Calculations on Ag2SSeSnTe (Cc) with r2SCAN yield a density of 5.596 g/cm³, a mean distance to the nearest neighbour of 2.562 Å, a lattice constant a of 13.09 Å, a lattice constant b of 7.444 Å, a lattice constant c of 6.984 Å and a β of the conventional cell of 90.36 °.

With r2SCAN, we obtain for MgCN2 (R-3m) a density of 3.714 g/cm³, a mean distance to the nearest neighbour of 1.865 Å, a lattice constant a of 2.650 Å, a lattice constant c of 14.19 Å and a mean distance from the C site to its 6 nearest neighbours of 1.785 Å.

With r2SCAN, we obtain for AsPRh3 (I212121) a density of 9.414 g/cm³, a mean distance to the nearest neighbour of 2.349 Å, a lattice constant a of 4.815 Å, a lattice constant b of 4.822 Å, a lattice constant c of 12.60 Å and a mean distance from P to its 7 nearest neighbours of 2.412 Å.

With r2SCAN, we obtain for GePd2 (P4/nmm) a density of 10.21 g/cm³, a mean distance to the nearest neighbour of 2.446 Å, a lattice constant a of 3.804 Å, a lattice constant c of 6.415 Å and a shortest distance from Pd to another atom of 2.407 Å. As measured, GePd2 (Fe2P type, P-62m) has a density of 10.69 g/cm³ (X-ray density).

With r2SCAN+rVV10, we obtain for F2O2Te (P4/mmm) a density of 3.658 g/cm³, a mean distance to the nearest neighbour of 1.852 Å, a lattice constant a of 3.734 Å, a lattice constant c of 6.434 Å and a mean distance from the Te site to its 4 nearest neighbours of 1.854 Å.

Calculations on MnScAlS2Se2 (P1) with HSE06 yield a density of 3.154 g/cm³, a mean distance to the nearest neighbour of 2.350 Å, a lattice constant a of 5.903 Å, a lattice constant b of 5.941 Å, a lattice constant c of 6.654 Å and a mean distance from Sc to its 4 nearest neighbours of 2.517 Å.

Calculations on BaO6SnW (P312) with r2SCAN yield a density of 6.275 g/cm³, a mean distance to the nearest neighbour of 2.032 Å, a lattice constant a of 5.382 Å, a lattice constant c of 5.653 Å and a mean distance from the Ba site to its 6 nearest neighbours of 2.728 Å.

Calculations on Mg2SnTe3 (P-3m1) with r2SCAN yield a density of 5.341 g/cm³, a mean distance to the nearest neighbour of 3.023 Å, a lattice constant a of 4.313 Å, a lattice constant c of 10.62 Å and a mean distance from the Mg site to its 6 nearest neighbours of 3.001 Å.